Calculated properties

tetragonal cesium thallium vanadium selenide CsTl₂VSe₄ (I4̄2m) by r²SCAN + spin-orbit coupling -> valence spin splitting 10 meV, valence spin splitting coefficient α 0.35 eV Å, conduction spin splitting 3 meV, conduction spin splitting coefficient α 0.08 eV Å
tetragonal francium rhenium fluoride FrReF₈ (P4/nmm) by r²SCAN + spin-orbit coupling -> valence spin splitting 0.00 meV, valence spin splitting coefficient α 0.00 eV Å, conduction spin splitting 0.00 meV, conduction spin splitting coefficient α 0.00 eV Å
Tl2BaI4 (Cmmm) by r²SCAN + spin-orbit coupling -> valence spin splitting 0.00 meV, valence spin splitting coefficient α 0.00 eV Å, conduction spin splitting 0.00 meV, conduction spin splitting coefficient α 0.00 eV Å
TcO3F (P21/c) by r²SCAN + spin-orbit coupling -> valence spin splitting 0.00 meV, valence spin splitting coefficient α 0.00 eV Å, conduction spin splitting 0.00 meV, conduction spin splitting coefficient α 0.00 eV Å
monoclinic Rb₂ZrSi₂O₇ (P2₁/m) by r²SCAN + spin-orbit coupling -> valence spin splitting 0.00 meV, valence spin splitting coefficient α 0.00 eV Å, conduction spin splitting 0.00 meV, conduction spin splitting coefficient α 0.00 eV Å
monoclinic PbTeF₆ (P2₁/c) by r²SCAN + spin-orbit coupling -> valence spin splitting 0.00 meV, valence spin splitting coefficient α 0.00 eV Å, conduction spin splitting 0.00 meV, conduction spin splitting coefficient α 0.00 eV Å
triclinic C₁₇H₁₃ClO₆ (P1̄) by r²SCAN + spin-orbit coupling -> valence spin splitting 0.00 meV, valence spin splitting coefficient α 0.00 eV Å, conduction spin splitting 0.00 meV, conduction spin splitting coefficient α 0.00 eV Å
rhombohedral sodium cadmium uranium nitride Na₄CdU₃N₈ (R3̄m) by r²SCAN + spin-orbit coupling -> valence spin splitting 0.00 meV, valence spin splitting coefficient α 0.00 eV Å, conduction spin splitting 0.00 meV, conduction spin splitting coefficient α 0.00 eV Å